Computed values

formula  symmetry  system  functional  remark  result
one Se atom on free-standing graphene with a six-atom hole (one ring) whose 6 rim atoms each carry one H  -  where it lands  r²SCAN+rVV10  -  distance from the sheet's mid-plane 2.09 Å; Bader charge of Se -0.05 e; magnetic moment in the PAW sphere of Se 0.00 μB; shortest distance from the guest Se to the sheet's C 2.01 Å; largest displacement of an atom of the sheet 0.49 Å; net spin moment 0.00 μB
IrO2  P42/mnm  Mo migration by the vacancy mechanism, on Ir's site, paired with a vacancy of Ir  DFT (r2SCAN)  -  Bader charge of Mo (at the transition state) 2.71 e; magnetic moment of Mo (at the transition state) 0.01 μB; relaxation volume (at the transition state) 5.2 Å³; shortest Mo-O distance (at the transition state) 1.77 Å
SiH2I2 adsorbed on the clean Ti(0001) surface  -  coverage 0.84 per nm², reacted: split into SiH (on Ti), H (on Ti) and 2 × I (on Ti), 1 Si-H and 2 I-Si bonds opened  rev-vdW-DF2  the program warned about an electronic state  shortest bond from adsorbate I to surface Ti 2.78 Å
gaseous RhCl(PF3)  -  name: chloro(trifluorophosphine)rhodium  G0W0@ωB97X-D3(BJ)//ωB97X-D3(BJ)  not checked against measurements; a ground state's spin is unsure  binding energy of occupied level 1 (counted from the highest, with levels of like energy grouped) 9.8 eV; binding energy of occupied level 2 (counted from the highest, with levels of like energy grouped) 10.1 eV; binding energy of occupied level 3 (counted from the highest, with levels of like energy grouped) 10.3 eV; binding energy of occupied level 4 (counted from the highest, with levels of like energy grouped) 10.7 eV; binding energy of occupied level 5 (counted from the highest, with levels of like energy grouped) 11.4 eV; binding energy of occupied level 6 (counted from the highest, with levels of like energy grouped) 11.7 eV
4H-SiC  P63mc  Mg on Si's site next to vanadium (V, which isn't a vacancy) on Si's site, 4H polytype, charge -2, spin 1/2, on the quasi-cubic site of Si and the quasi-cubic site of Si, about C1 symmetry, nucleus: Mg with 4 C at 2.08 to 2.11 Å, part of the defect, 3.04 Å from the atom with the most spin  DD-PBE0 on HSE06 geometries  the isotropic part lacks core polarization  isotropic ²⁵Mg hyperfine coupling a 0.90 MHz; axial ²⁵Mg hyperfine coupling b (A∥ = a + 2b) 0.25 MHz
bare monoclinic ZrO2(-111)  -  Mo atom (bonded to O and 4 Cl, and to O of the surface) of intact adsorbed MoOCl4, coverage 0.75 per nm²  r²SCAN on r²SCAN+rVV10 geometries  partly dissociated, with a bond stretched by over 18%; less sure, as electrons probably drifted into a level that the hole pulls down  Bader charge of Mo (with the core hole, counting its charge) 2.13 e; adsorbate's gain of Bader electrons with the core hole (which overstates the charge transfer) 0.50
AlN(10-10) slab whose top Al atoms each carry one NH2 and whose top N atoms each carry one H  -  reaction N-AlH2(NEtMe2)* + NH3 → N-AlH(NH2)(NEtMe2)* + H2 (co-reactant's ligand exchange; following N-H* + AlH3(NEtMe2) → N-AlH2(NEtMe2)* + H2; the grafted Al is bonded to one N and two NH2 of the surface), simulation box cross-sectional area: 0.93 nm2  transition-state theory on HSE06-D3(BJ)//r²SCAN+rVV10  r2SCAN+rVV10 missed its lab check on barriers; a ligand had already left the adsorbed group, unlike in the equation; the reference surface relaxed to a lower form; the starting fragment isn't quite the equation's  log10 of the rate of crossing the barrier in s⁻¹ (from the gas at 1 Torr, per free site, 100 °C) -2.7; log10 of the rate of crossing the barrier in s⁻¹ (from the gas at 1 Torr, per free site, 200 °C) -1.8; log10 of the rate of crossing the barrier in s⁻¹ (from the gas at 1 Torr, per free site, 300 °C) -1.3; log10 of the rate of crossing the barrier in s⁻¹ (from the gas at 1 Torr, per free site, 400 °C) -0.8; log10 of the rate constant of crossing the barrier in s⁻¹ (from the adsorbed state, 100 °C) 4.0; log10 of the rate constant of crossing the barrier in s⁻¹ (from the adsorbed state, 200 °C) 5.6
SiCl2N(C(CH3)(NCH(CH3)2))(CH(CH3)2) adsorbed on Ni/Si-terminated NiSi(010) (axes b < a < c)  -  -  RPBE//rev-vdW-DF2  the same calculation in rev-vdW-DF2 missed its lab check; may include a sideways shift of the top layer, which this method favours  formation energy (against CH4(g), NH3(g), SiH4(g), HCl(g) and H2(g)) 7.14 eV
OH-bearing a-Al2O3 + 3.6 HF(ads)/nm² in a rearranged geometry  -  periodic surface cell, 1.11 nm² in area  r²SCAN+rVV10  a rebuilt layer, which a real surface needn't reach; one patch of a glass that a learned potential made  shift of the vacuum level from the unmodified surface (against the potential deep in the slab) 0.85 eV
hydroxylated rutile SnO2(110), with 4.7 terminal OH and 4.7 bridging OH per nm²  -  reaction O-InCl2* + H2O → O-InCl(OH)* + HCl (co-reactant's ligand exchange; following O-H* + InCl3 → O-InCl2* + HCl; the grafted In is bonded to one O and one OH of the surface), 1.29 nm² cell  r²SCAN+rVV10  this method missed its lab check on barriers; sensitive to the slab's thickness  activation barrier (from the adsorbed state) 1.15 eV; transition-state energy (relative to the separated reactants) 0.14 eV; reverse barrier (from the adsorbed products) 0.01 eV
ordered Ga0.875Al0.125As  F-43m, no. 216  Cd dopant on an Al site, ordered alloy  DD-RSH-CAM  this method missed its lab check  highest stable charge 0.00 e; lowest stable charge -1 e
bare Ru(0001) surface  -  band of the C-O stretch of O bonded to C and Ru (the lower in wavenumber of 2 such; one mode per cell) at the reacting site after the step W(CO)6 → W(CO)5* + CO*, computational cell 1.0 nm² in area  r²SCAN+rVV10  the product may have lower forms  mean length of the stretching bonds 1.226 Å; Cartesian force constant between the bond's two atoms (along the bond) 54.6 eV/Å²
baddeleyite-type HfO2  -  La dopant on a Hf site next to a Zr dopant on a Hf site, charge +1, spin 1, about C1 symmetry, nucleus: O with 2 Hf at 2.05 to 2.11 Å, 1 O at 2.10 Å and 1 La at 2.34 Å, 3.36 Å from the atom with the most spin  hybrid DFT (HSE06)  -  principal ¹⁷O hyperfine value (smallest in size) 11.9 MHz; principal ¹⁷O hyperfine value (middle in size) 12.7 MHz; principal ¹⁷O hyperfine value (largest in size) -110 MHz; core-polarization part of the isotropic ¹⁷O hyperfine coupling 35.0 MHz
bond scission of adsorbed Mo(CH2CHCHCH2)2 that gives Mo(CH2CHCHCH2)(CH2CHCHCH)* and H* on molybdenum (110)  -  -  harmonic transition-state theory on rev-vdW-DF2  this method missed its lab check on barriers  log10 of the forward rate constant in s⁻¹ (200 °C) 8.4; log10 of the forward rate constant in s⁻¹ (300 °C) 9.3; log10 of the forward rate constant in s⁻¹ (400 °C) 9.9; log10 of the backward rate constant in s⁻¹ (300 °C, per site at unit coverages) 5.0
GaN(0001) surface precovered with 3/4 ML NH2 and 1/4 ML NH3 atop Ga, with 3.8 HCl per nm² then adsorbed  -  removal of one surface atom as NH3(g), periodic surface cell, 1.05 nm² in area  r²SCAN+rVV10  not checked against measurements; a rebuilt layer, which a real surface needn't reach; an upper bound; the polar slab has an unscreened field  removal energy (at the easiest site found, with any ligands taken from the surface) 0.66 eV
the reaction Al(CH3)2Cl* → Al(CH3)Cl* + CH3* on Al/Rh-terminated RhAl(110) precovered with 3.0 PF3 per nm²  -  1.01 nm² cell  harmonic transition-state theory on optB88-vdW//rev-vdW-DF2  the same calculation in rev-vdW-DF2 missed its lab check on clean surfaces' barriers; may be too fast, as any rise to the separated fragments isn't counted  log10 of the forward rate constant in s⁻¹ (200 °C) 12.2; log10 of the forward rate constant in s⁻¹ (300 °C) 12.3; log10 of the forward rate constant in s⁻¹ (400 °C) 12.3; log10 of the reaction probability per collision from the gas (300 °C, if the layer doesn't block it) 0.0
amorphous In-Zn-O with In:Zn = 2:1  -  O atom (neighbours Zn at 1.97 Å (which has 4 O), In at 2.05 Å (6 O), In at 2.15 Å (5 O), Zn at 2.30 Å (5 O)), no defects, quench #1, broadening = 1 eV, energy calibrated to expt. ZnO peak  LAK with a full core hole on r²SCAN geometries  not checked against measurements; a learned potential made the glass  peak cross-section of the O K-edge absorption (1st of 3 peaks) 0.89 Mb; peak cross-section of the O K-edge absorption (2nd of 3 peaks) 0.74 Mb; peak cross-section of the O K-edge absorption (3rd of 3 peaks) 0.79 Mb
H-passivated Si(111) (initially one H per top-layer Si) with HF added at a coverage of 3.5 nm⁻²  -  recoil ejection of H from the surface, hydrogen at the very top of the slab, attached through 1 H–Si bond, recoiling perpendicularly outward, 0 K, 1.15 nm² cell  RPBE on r²SCAN geometries  the same calculation in r2SCAN missed its lab check on differences between elements' cohesive energies  frozen-atom removal energy (to take neutral H far away with every atom frozen) 3.71 eV
Ga_Mo in a-MoN  -  averaged over the different sites  PBEsol on r²SCAN geometries  not checked against measurements; a learned potential made the glass; other atoms move most in some hops; only 2 sites gave a value; sites were chosen for an easy hop of the host's atom  barrier to hop into a neighbouring Mo vacancy 0.64 eV
gaseous AsH(NEtMe)2  -  name: bis(ethylmethylamino)arsine  B2GP-PLYP-D3(BJ)//ωB97X-D3(BJ)  not checked against measurements  vertical ionization energy 7.57 eV; adiabatic ionization energy 7.22 eV
rutile cell of 8 TiO2 formula units with 2 Ti replaced with Al and 1 O atom removed  -  lowest arrangement found, (110) film strained 50% of the way to the lattice of RuO2, space group Cm  DFT (LDA)  not checked against measurements; the film keeps a shear from its dopants' order  strain imposed on the film's plane through the basal lattice constant (positive if tensile) -0.82 %; strain imposed on the film's plane through lattice constant c (positive if tensile) 2.57 %
manganese substituted for scandium at the symmetrical Σ11 (113)[1-10] tilt boundary in Al3Sc with the L1_2 structure  -  solute on the most highly compressed Sc site, 1.11 nm² of boundary per solute atom  DFT (r2SCAN)  not checked against measurements  segregation energy from a substitutional site in bulk Al3Sc (negative if bound) -0.04 eV
Si diffusion along the Σ3 (111)[1-10] symmetric tilt grain boundary in fcc Rh  -  -  RPBE  the same calculation in r2SCAN missed its lab check  energy of the substitutional Si above the most stable state of Si there 0.00 eV; energy of the pair of substitutional Si and a vacancy on Rh sites above the most stable state of Si there 1.43 eV
a-SiO2 (4.1 OH/nm²)  -  band of the Si-O stretch of OH bonded to Si (mixed with the bend of OH bonded to Si; motion of the slab's own bonds; the higher in wavenumber of 2 such; 2 modes per cell) at the reacting site before the step O-H* + (O)2MoCl3* → (O)3MoCl2* + HCl (earlier: MoCl5 binds at O-H and loses Cl as HCl, then the grafted group loses Cl as HCl to another O-H), computational cell 1.5 nm² in area  DFT (PBEsol)  such values missed their lab check in r2SCAN+rVV10; one small patch, and a learned potential made the glass  harmonic wavenumber (intensity-weighted mean) 916 cm-1